With RPBE//r²SCAN+rVV10, we obtain for the removal of one surface atom as PtBr4(g) on clean Pt(111) surface after uptake of 15.0 Br atoms/nm² (0.80 nm² cell) (remark: not checked against measurements; a rebuilt layer, which a real surface needn't reach; an upper bound) an energy cost of removal at the easiest site found, with any ligands abstracted from the surface of 0.47 eV.
With HSE06 on r²SCAN geometries, we obtain for an extra Al atom in amorphous SiOₓ with x = 1.5 (charge +1, Fermi level at mid-gap, mean over cells' lowest sites) (remark: not checked against measurements; the glass is a bond-switching model) a solution energy relative to a free Al atom of -1.68 eV.
Calculations on a Zn atom (bonded to 4 O; 2.84 Å from the defect) at interstitial H (charge -1; as H on metal; nearest metals Ga at 1.7 Å, Zn at 2.0 Å, Zn at 2.4 Å, Zn at 2.8 Å and Zn at 3.2 Å) in amorphous mixed oxide of indium, gallium and zinc in the atomic proportions 2:1:3 with HSE06 on r²SCAN geometries (remark: such values missed their lab check; a learned potential made the glass; usually not the lowest form at this charge) yield a ⁶⁷Zn quadrupole coupling constant (C_Q) of -27.5 MHz.
Calculations on W on Nb's site in ferroelectric LiNbO3 (R3c) with G0W0 from r²SCAN + r²SCAN relaxation energies (remark: spin-orbit coupling matters here, and is left out; less sure for a partly filled d or f shell; the host's gap is unsure; not converged with the cell's size; not checked against measurements) yield a (+/0) CTL above the VBM of 4.52 eV.
Calculations on As on Al's site in wurtzite AlN (P63mc) (charge +2, no free-carrier scattering, 1e20 defects/cm³, averaged over directions) with HSE06 (partly with r²SCAN force constants) + T-matrix and Boltzmann transport (remark: the same calculation in r2SCAN missed its lab check on dopants that give free carriers; the defect's scattering is probably a little low) yield a phonon thermal conductivity at 300 K with defect-induced force-constant changes but no mass difference of 280 W m⁻¹ K⁻¹.
With r²SCAN+rVV10, we obtain for AlMe3 adsorbed on bare monoclinic HfO2(-111) (coverage 0.76 per nm², intact) (remark: not checked against measurements; counts from the monomer, though the vapour can be largely dimers) an adsorption energy (negative if bound) of -2.38 eV.
Calculations on the aqueous Si-Si cleavage reaction between HF and the SiH(OH)₂-SiH₃ cluster model of silicon (3 further explicit waters, etchant at 1 mol/L, associative path) with ωB97M-V/SMD//B3LYP-D4 (remark: this method missed its lab check) yield an activation free energy at 25 °C (largest rise from the reactants or any earlier minimum) of 68.4 kJ/mol, a log10 of the per-bond transition state theory rate in s⁻¹ at 25 °C in 1 M etchant of 0.8 and a log10 of the dilute-limit bimolecular TST rate constant per bond in M⁻¹ s⁻¹ at 25 °C of 0.8.
Calculations on the reaction Mo((CH3)3CN)2(N(CH3)2)2(g) + 5 chd(g) → Mo(s) + 5 cyclo[CH2CH2CH2CH2CHCH](g) + 2 CH3C(CH2)CH3(g) + 4 HCN(g) (chd: 1,3-cyclohexadiene) with RPBE//rev-vdW-DF2 (remark: this method missed its lab check, putting depositions too far uphill) yield a reaction energy (electronic) of 0.98 eV, a ΔG at 200 °C with each gas at 1 bar of -2.86 eV, a ΔG at 300 °C with each gas at 1 bar of -3.59 eV and a ΔG at 400 °C with each gas at 1 bar of -4.32 eV.
Calculations on Y-doped ferroelectric orthorhombic HfO₂ (Pca2_1) with 12.5% of the cations substituted, the dopants clustered on neighboring sites and charge-compensating vacancies on 3.12% of the O sites (stress-free, Hf28Y4O62 cell) with DFT-r2SCAN (remark: not checked against measurements) yield an average ion-clamped dielectric constant ε∞ of 4.57.
Calculations on a pair made of an oxygen vacancy defect and a nitrogen-for-oxygen substitution (Vac_O–N_O) in monoclinic ZrO₂ (in its lowest form at each charge) with DFT-r2SCAN (remark: not checked against measurements) yield an Ω_rel at q = 0 of 1.0 Å³.
With r²SCAN+rVV10, we obtain for CH₄ adsorbed on the clean Ni(111) surface (coverage 1.20 per nm², intact) a nearest nonbonded approach of adsorbate H to surface Ni of 2.78 Å and a largest C-H bond length change upon adsorption of 0.005 Å.
With transition-state theory on rev-vdW-DF2//r²SCAN+rVV10, we obtain for tetraisopropoxohafnium adsorbed on a full inhibitor layer of acetic acid (bound by AcOH + OH* → C2H3O2* + H2O; 3.4 per nm²), less one molecule per cell, on amorphous SiO₂ surface bearing 4.1 OH groups per nm² (1.45 nm² cell, gas at 10 Pa) (remark: not checked against measurements; one patch of a glass that a learned potential made; the slab has a lower form; with estimated vibrations) a log10 θeq of the intact molecule at 250 °C, neglecting reactions of -3.9.
With transition-state theory on HSE06-D3(BJ)//r²SCAN+rVV10, we obtain for MoO2Cl2 adsorbed on a full inhibitor layer of butylphosphonic acid (bound by BuPO3H2 + OH* → PC4H10O3* + H2O; 4.7 per nm²) on amorphous Ta₂O₅ surface bearing 4.7 OH groups per nm² (1.27 nm² cell) (remark: not checked against measurements; one patch of a glass that a learned potential made; the slab has a lower form; with estimated vibrations) a base-10 logarithm of the rate constant for desorption of the intact molecule in s⁻¹ at 250 °C of 12.2 and a base-10 logarithm of the rate constant for desorption of the intact molecule in s⁻¹ at 400 °C of 13.1.
Calculations on a pair made of hydrogen at an interstitial site and substitutional indium (Hᵢ–In_Si) in diamond cubic Si (charge 0, atom: In with 1 H at 1.88 Å and 3 Si at 2.48 to 2.51 Å, part of the defect) with r²SCAN ΔSCF (remark: such values missed their lab check, which had only other elements; one k-point can split like atoms by about 0.3 eV) yield an In 3d XPS chemical shift vs. In on the Si site (q = -1) of 0.97 eV, an initial-state contribution to the In 3d core-level shift relative to substitutional In on the Si site in charge state -1 of 0.85 eV and a final-state component of the In 3d CLS (vs. In_Si with q = -1) of 0.12 eV.
Calculations on randomly distributed O_C substitutional defects in TaC (No. 225) (5.8 per 100 lattice sites, or 12% of the C sites) with DFT-PBEsol yield an electronic density of states at the Fermi energy, N(EF) of 0.33 states/(eV atom).
Calculations on the reaction Ru(dmpd)2 → C14H21Ru* + H* (by C-H scission; Ru(dmpd)2 = bis(2,4-dimethylpentadienyl)ruthenium) on Cu2O(100) with 5.6 bridging OH per nm² (a model of copper's native oxide) (1.43 nm² cell) with r²SCAN+rVV10 yield an atoms-in-molecules (AIM) charge of the reacting Cu atom at the transition state of 0.53 e, an atoms-in-molecules (AIM) charge of the reacting O atom at the transition state of -1.16 e, an atoms-in-molecules (AIM) charge of the reacting C atom at the transition state of -0.48 e and an atoms-in-molecules (AIM) charge of the reacting H atom at the transition state of 0.43 e.
Calculations on the anatase modification of TiO₂ ((112) film at -3% biaxial strain, space group C2/c) with DFT (LDA) (remark: not checked against measurements) yield a strain-induced energy change ΔE from the zero-stress state of 42.9 meV per formula unit and a mean of the two in-plane principal stresses (tension taken as positive) of -7.0 GPa.
With r²SCAN on HSE06 geometries, we obtain for a pair made of a gallium vacancy defect and a nitrogen-for-oxygen substitution (Vac_Ga–N_O) in beta-Ga₂O₃ (charge -1, spin 1/2, on the Ga site with 4 O at a mean 1.84 Å and the O site with 3 Ga at a mean 1.87 Å, about C1 symmetry, nucleus: Ga with 5 O at 1.89 to 2.05 Å, 3.69 Å from the atom with the most spin) (remark: this charge is never the stable one; the isotropic part lacks core polarization; in a test radical the isotropic part was over 25% off the all-electron value) an A_iso(⁶⁹Ga) of 19.3 MHz and an anisotropic part (A∥ − a_iso)/2 of the ⁶⁹Ga hyperfine interaction of 2.15 MHz.
Calculations on the gas-phase dissociative electron attachment e⁻ + Co(EtCp)H → Co(EtCp) + H⁻ with r²SCAN-D4//ωB97X-D3(BJ) (remark: not checked against measurements) yield a thermochemical threshold Eth(0 K) of 2.39 eV.
With rev-vdW-DF2, we obtain for the reaction Al(CH2CHCH2)(C2H5)* → Al(CH2CHCH2)* + C2H5* on Al/Rh-terminated RhAl(110) (remark: this method puts whole depositions too far uphill; a bond is so stretched that an adsorbate may be little more than its pieces) a reaction energy for separately adsorbed reactants and products of 0.58 eV.
With DFT-r2SCAN, we obtain for Ru at the Σ13 (431)[-111] symmetric tilt grain boundary in fcc Cu (substituting for Cu 2.4 Å from the boundary plane, one solute atom per 0.98 nm²) (remark: this method missed its lab check) an impurity segregation energy with respect to the substitutional position in bulk Cu (negative = attractive) of -0.02 eV.
Calculations on the gas-phase reaction Al(CH3CH(CH2)CH3)2I → Al(CH3CH(CH2)CH3)(CH3)I + CH3CHCH2 with CCSD(T)//PBE0-D3(BJ) (remark: the same calculation in ωB97M-V missed its lab check on main-group barriers) yield a single-step activation enthalpy at 298 K of 152.2 kJ/mol.
With DFT-HSE06, we obtain for a pair made of a silicon vacancy defect and an oxygen-for-carbon substitution (Vac_Si–O_C) in 4H-SiC (on the hexagonal site of C and the quasi-cubic site of Si, net spin 1 μB at charge -1 and 0 μB at charge -2) a (-/2-) CTL above the VBM of 2.32 eV and a (-/2-) CTL below the CBM of 0.82 eV.
Calculations on an O atom (bonded to 1 In and 2 Ga; 3.45 Å from the defect) at an O vacancy (charge +2; the missing O was bonded to 2 Ga and 1 Zn; nearest metals Ga at 2.1 Å, Ga at 2.7 Å, Zn at 2.7 Å, Ga at 3.4 Å and Zn at 3.9 Å) in non-crystalline InGaZnO₄ formed by cooling at 270 kelvin per picosecond with LAK on r²SCAN geometries (remark: such values missed their lab check; a learned potential made the glass) yield a ¹⁷O NMR quadrupolar coupling parameter C_Q of -4.75 MHz.